Task: estimate the r²SCAN+rVV10 result for a free-standing (101) slab of polar orthorhombic (Pca21) ZrO2 with 8 cation layers (polar c axis, coverage of 1 H2O per 37 Å² on each face) (remark: not checked against measurements; it may have no barrier to the lower form; only metastable).
Answer: mean bond length of OH bound to 2 cations (at the polarization's negative face) 2.20 Å and mean Bader charge of OH bound to 2 cations (at the polarization's negative face) -0.68 e

Task: estimate the r²SCAN+rVV10 result for a substrate-free HfO2 film 8 cation layers thick, cut parallel to the (100) plane of the tetragonal P42/nmc crystal (top and bottom surfaces each with 3 HF added per 37 Å², Miller indices of the 3.6 × 3.6 × 5.2 Å cell) (remark: not checked against measurements; it may have no barrier to the lower form; only metastable).
Answer: mean bond length of OH bound to 2 cations (at the surface) 2.19 Å, mean Bader charge of OH bound to 2 cations (at the surface) -0.68 e, mean bond length of H2O bound to 1 cation (at the surface) 2.23 Å and mean Bader charge of H2O bound to 1 cation (at the surface) 0.07 e

Q: What does r²SCAN+rVV10 give for a freestanding (100)-oriented monoclinic Hf0.5Zr0.5O2 (P21/c) thin film with a thickness of 6 cation layers (alternating Hf/Zr layers, coverage of 1 HCl per 27 Å² surface cell on each side) (remark: not checked against measurements; sensitive to the arrangement of H)?
A: The mean bond length of OH bound to 2 cations (at the face with the higher vacuum level) is 2.08 Å and the mean Bader charge of OH bound to 2 cations (at the face with the higher vacuum level) is -0.65 e.